Simulation summary

an interstitial H2 molecule in amorphous In-Ga-Zn oxide (In:Ga:Zn = 1:4:1), mean over sites beside voids
functional: HSE06 (relaxed in HSE06) + transition-state theory with r2SCAN prefactors
remark: a learned potential made the glass; not checked against measurements
log10 of the hop frequency (s⁻¹) of H2 over its lowest migration barrier at 100 °C, q = 0: -3.2
log10 of the hop frequency (s⁻¹) of H2 over its lowest migration barrier at 250 °C, q = 0: 1.3
log10 of the hop frequency (s⁻¹) of H2 over its lowest migration barrier at 400 °C, q = 0: 3.7